First-principles data

At the r2SCAN+U level, Mn2Ti3Sb(PO4)6 (space group R3) shows a m*_DOS (electrons) of 26 m0, an effective density of states for electrons at T = 300 K of 3.4e+21 cm⁻³, an energy offset of the next same-spin conduction band of 0.08 eV, an exchange splitting between the conduction band minima of the two spin channels of 0.01 eV, an effective hole mass for density of states calculations of 16 m0 and a valence-band effective DOS at 300 K of 1.6e+21 cm⁻³.
At the r2SCAN+rVV10 level, C7H12ClCuN5O6 (space group P-1) shows a m*_DOS (electrons) of 8.4 m0, an effective density of states for electrons at T = 300 K of 6.1e+20 cm⁻³, an energy offset of the next same-spin conduction band of 0.00 eV, an exchange splitting between the conduction band minima of the two spin channels of 0.24 eV, a m_h* of 48 m0 and an effective hole mass for density of states calculations of 13 m0.
According to r2SCAN+rVV10, C8H14S4 (space group P-1) has a m*_DOS (electrons) of 4.4 m0, an effective density of states for electrons at T = 300 K of 2.3e+20 cm⁻³, an energy offset of the second conduction band from the first of 0.14 eV, a m_h* of 15 m0, an effective hole mass for density of states calculations of 10 m0 and a valence-band effective DOS at 300 K of 7.9e+20 cm⁻³.
According to r2SCAN+rVV10, C6H8Cl2N2Pd (space group P2/c) has a m*_DOS (electrons) of 2.8 m0, an effective density of states for electrons at T = 300 K of 1.2e+20 cm⁻³, an energy offset of the second conduction band from the first of 0.29 eV, a m_h* of 1.2 m0, an effective hole mass for density of states calculations of 3.3 m0 and a valence-band effective DOS at 300 K of 1.5e+20 cm⁻³.
According to r2SCAN+U, Na2Ce2Br7 (space group Imm2) has a m*_DOS (electrons) of 17 m0, an effective density of states for electrons at T = 300 K of 1.7e+21 cm⁻³, an energy offset of the next same-spin conduction band of 0.09 eV, an exchange splitting between the conduction band minima of the two spin channels of 0.37 eV, a m_h* of 44 m0 and an effective hole mass for density of states calculations of 15 m0.
According to r2SCAN+rVV10, CsAsCl6 (space group C2/c) has a m*_DOS (electrons) of 1.8 m0, an effective density of states for electrons at T = 300 K of 5.8e+19 cm⁻³, an energy offset of the second conduction band from the first of 0.00 eV, a m_h* of 4.0 m0, an effective hole mass for density of states calculations of 4.0 m0 and a valence-band effective DOS at 300 K of 2e+20 cm⁻³.
According to r²SCAN, PuClF2 (space group Cmcm) has a m*_DOS (electrons) of 12 m0, an effective density of states for electrons at T = 300 K of 1e+21 cm⁻³, an energy offset of the next same-spin conduction band of 0.00 eV, an exchange splitting between the conduction band minima of the two spin channels of 1.65 eV, a m_h* of 27 m0 and an effective hole mass for density of states calculations of 15 m0.
At the r2SCAN+rVV10 level, Rb3La2HoTe6 (space group C2/m) shows a m*_DOS (electrons) of 1.4 m0, an effective density of states for electrons at T = 300 K of 4.3e+19 cm⁻³, an energy offset of the second conduction band from the first of 0.14 eV, a m_h* of 0.71 m0, an effective hole mass for density of states calculations of 1.3 m0 and a valence-band effective DOS at 300 K of 3.7e+19 cm⁻³.
According to r²SCAN, KNb5O13 (space group Pbcm) has a m*_DOS (electrons) of 4.5 m0, an effective density of states for electrons at T = 300 K of 2.4e+20 cm⁻³, an energy offset of the second conduction band from the first of 0.00 eV, a m_h* of 3.1 m0, an effective hole mass for density of states calculations of 4.3 m0 and a valence-band effective DOS at 300 K of 2.2e+20 cm⁻³.
At the r2SCAN+rVV10 level, Cs2LiSrBr5 (space group Cmc2_1) shows a m*_DOS (electrons) of 0.42 m0, an effective density of states for electrons at T = 300 K of 6.9e+18 cm⁻³, an energy offset of the second conduction band from the first of 0.10 eV, a m_h* of 8.0 m0, an effective hole mass for density of states calculations of 6.8 m0 and a valence-band effective DOS at 300 K of 4.4e+20 cm⁻³.
At the r²SCAN level, Hg3ZrSe2F6 (space group P-3m1) shows a m*_DOS (electrons) of 0.69 m0, an effective density of states for electrons at T = 300 K of 1.4e+19 cm⁻³, an energy offset of the second conduction band from the first of 1.21 eV, a m_h* of 3.3 m0, an effective hole mass for density of states calculations of 5.9 m0 and a valence-band effective DOS at 300 K of 3.6e+20 cm⁻³.
According to r2SCAN+U, MgCr2Sb2(PO4)4 (space group P-1) has a m*_DOS (electrons) of 2.4 m0, an effective density of states for electrons at T = 300 K of 9.6e+19 cm⁻³, an energy offset of the next same-spin conduction band of 0.01 eV, an exchange splitting between the conduction band minima of the two spin channels of 0.09 eV, a m_h* of 20 m0 and an effective hole mass for density of states calculations of 10 m0.
According to r2SCAN+rVV10, RbInI2 (space group R-3m) has a m*_DOS (electrons) of 0.50 m0, an effective density of states for electrons at T = 300 K of 8.8e+18 cm⁻³, an energy offset of the second conduction band from the first of 1.24 eV, a m_h* of 3.5 m0, an effective hole mass for density of states calculations of 18 m0 and a valence-band effective DOS at 300 K of 1.9e+21 cm⁻³.
According to r2SCAN+U, AlVO3 (space group P2_1/m) has a m*_DOS (electrons) of 10 m0, an effective density of states for electrons at T = 300 K of 7.9e+20 cm⁻³, an energy offset of the next same-spin conduction band of 0.16 eV, a m_h* of 7.2 m0, an effective hole mass for density of states calculations of 12 m0 and a valence-band effective DOS at 300 K of 9.9e+20 cm⁻³.
At the r²SCAN level, KMnTiS3 (space group P-1) shows a m*_DOS (electrons) of 3.0 m0, an effective density of states for electrons at T = 300 K of 1.3e+20 cm⁻³, an energy offset of the next same-spin conduction band of 0.12 eV, an exchange splitting between the conduction band minima of the two spin channels of 0.01 eV, a m_h* of 6.9 m0 and an effective hole mass for density of states calculations of 6.5 m0.
At the r²SCAN level, Sr4HfTi3O12 (space group Cmmm) shows a m*_DOS (electrons) of 1.7 m0, an effective density of states for electrons at T = 300 K of 5.5e+19 cm⁻³, an energy offset of the second conduction band from the first of 0.16 eV, a m_h* of 2.2 m0, an effective hole mass for density of states calculations of 5.4 m0 and a valence-band effective DOS at 300 K of 3.1e+20 cm⁻³.
According to r2SCAN+U, SrMn6O11 (space group Cmc21) has a m*_DOS (electrons) of 5.8 m0, an effective density of states for electrons at T = 300 K of 3.5e+20 cm⁻³, an energy offset of the next same-spin conduction band of 0.18 eV, a m_h* of 4.6 m0, an effective hole mass for density of states calculations of 4.5 m0 and a valence-band effective DOS at 300 K of 2.4e+20 cm⁻³.
According to r2SCAN+rVV10, Cu2MnSnTe3S (space group Cm) has a m*_DOS (electrons) of 0.20 m0, an effective density of states for electrons at T = 300 K of 2.3e+18 cm⁻³, an energy offset of the next same-spin conduction band of 0.82 eV, a m_h* of 0.69 m0, an effective hole mass for density of states calculations of 1.3 m0 and a valence-band effective DOS at 300 K of 3.8e+19 cm⁻³.
According to r2SCAN+rVV10, CaLaBiTe (space group R3m) has a m*_DOS (electrons) of 0.86 m0, an effective density of states for electrons at T = 300 K of 2e+19 cm⁻³, an energy offset of the second conduction band from the first of 1.49 eV, a m_h* of 0.56 m0, an effective hole mass for density of states calculations of 0.82 m0 and a valence-band effective DOS at 300 K of 1.9e+19 cm⁻³.
At the r²SCAN level, AcBeGaO4 (space group I-4) shows a m*_DOS (electrons) of 0.41 m0, an effective density of states for electrons at T = 300 K of 6.5e+18 cm⁻³, an energy offset of the second conduction band from the first of 2.46 eV, a m_h* of 1.8 m0, an effective hole mass for density of states calculations of 4.2 m0 and a valence-band effective DOS at 300 K of 2.1e+20 cm⁻³.
At the r2SCAN+U level, MnGaNbO6 (space group P4_2nm) shows a m*_DOS (electrons) of 0.99 m0, an effective density of states for electrons at T = 300 K of 2.5e+19 cm⁻³, an energy offset of the next same-spin conduction band of 0.34 eV, a m_h* of 1.7 m0, an effective hole mass for density of states calculations of 1.7 m0 and a valence-band effective DOS at 300 K of 5.7e+19 cm⁻³.
At the r²SCAN level, NaAgF4 (space group I4/mcm) shows a m*_DOS (electrons) of 9.4 m0, an effective density of states for electrons at T = 300 K of 7.3e+20 cm⁻³, an energy offset of the second conduction band from the first of 0.00 eV, a m_h* of 3.4 m0, an effective hole mass for density of states calculations of 4.2 m0 and a valence-band effective DOS at 300 K of 2.1e+20 cm⁻³.
According to r2SCAN+U, LiLa4NiO8 (space group Cmmm) has a m*_DOS (electrons) of 17 m0, an effective density of states for electrons at T = 300 K of 1.7e+21 cm⁻³, an energy offset of the next same-spin conduction band of 0.48 eV, a m_h* of 4.0 m0, an effective hole mass for density of states calculations of 6.4 m0 and a valence-band effective DOS at 300 K of 4e+20 cm⁻³.
According to r2SCAN+rVV10, K4La3YS8 (space group R-3m) has a m*_DOS (electrons) of 0.74 m0, an effective density of states for electrons at T = 300 K of 1.6e+19 cm⁻³, an energy offset of the second conduction band from the first of 0.06 eV, a m_h* of 1.4 m0, an effective hole mass for density of states calculations of 2.4 m0 and a valence-band effective DOS at 300 K of 9.2e+19 cm⁻³.
According to r²SCAN, Rb2LaNb2O7Cl (space group P4/mmm) has a m*_DOS (electrons) of 1.2 m0, an effective density of states for electrons at T = 300 K of 3.2e+19 cm⁻³, an energy offset of the second conduction band from the first of 0.03 eV, a m_h* of 2.5 m0, an effective hole mass for density of states calculations of 9.4 m0 and a valence-band effective DOS at 300 K of 7.2e+20 cm⁻³.
According to r2SCAN+U, Cs2NaV3F12 (space group R-3) has a m*_DOS (electrons) of 20 m0, an effective density of states for electrons at T = 300 K of 2.2e+21 cm⁻³, an energy offset of the next same-spin conduction band of 0.01 eV, an exchange splitting between the conduction band minima of the two spin channels of 1.22 eV, an effective hole mass for density of states calculations of 26 m0 and a valence-band effective DOS at 300 K of 3.3e+21 cm⁻³.
According to r2SCAN+rVV10, C4H5IN4O2 (space group P-1) has a m*_DOS (electrons) of 5.4 m0, an effective density of states for electrons at T = 300 K of 3.1e+20 cm⁻³, an energy offset of the second conduction band from the first of 0.12 eV, a m_h* of 4.4 m0, an effective hole mass for density of states calculations of 7.1 m0 and a valence-band effective DOS at 300 K of 4.8e+20 cm⁻³.
At the r²SCAN level, Sr2AgAuO4 (space group C2/m) shows a m*_DOS (electrons) of 3.4 m0, an effective density of states for electrons at T = 300 K of 1.5e+20 cm⁻³, an energy offset of the second conduction band from the first of 1.74 eV, a m_h* of 0.84 m0, an effective hole mass for density of states calculations of 3.2 m0 and a valence-band effective DOS at 300 K of 1.4e+20 cm⁻³.
According to r²SCAN, Rb4SiO4 (space group C2/c) has a m*_DOS (electrons) of 0.46 m0, an effective density of states for electrons at T = 300 K of 7.8e+18 cm⁻³, an energy offset of the second conduction band from the first of 1.14 eV, a m_h* of 8.0 m0, an effective hole mass for density of states calculations of 12 m0 and a valence-band effective DOS at 300 K of 1.1e+21 cm⁻³.
According to r2SCAN+U, Ca3CuNi2(PO4)4 (space group C2/c) has a m*_DOS (electrons) of 19 m0, an effective density of states for electrons at T = 300 K of 2e+21 cm⁻³, an energy offset of the next same-spin conduction band of 0.00 eV, a m_h* of 15 m0, an effective hole mass for density of states calculations of 12 m0 and a valence-band effective DOS at 300 K of 1e+21 cm⁻³.
At the r²SCAN level, ordered Ge0.5Si0.5 (space group P-6m2) shows a m*_DOS (electrons) of 2.0 m0, an effective density of states for electrons at T = 300 K of 7.1e+19 cm⁻³, an energy offset of the second conduction band from the first of 0.46 eV, a m_h* of 0.36 m0, an effective hole mass for density of states calculations of 0.57 m0 and a valence-band effective DOS at 300 K of 1.1e+19 cm⁻³.
According to r2SCAN+U, Ra2NiNpO6 (space group Fm-3m) has a m*_DOS (electrons) of 8.1 m0, an effective density of states for electrons at T = 300 K of 5.8e+20 cm⁻³, an energy offset of the next same-spin conduction band of 0.00 eV, an exchange splitting between the conduction band minima of the two spin channels of 0.21 eV, an effective hole mass for density of states calculations of 29 m0 and a valence-band effective DOS at 300 K of 4e+21 cm⁻³.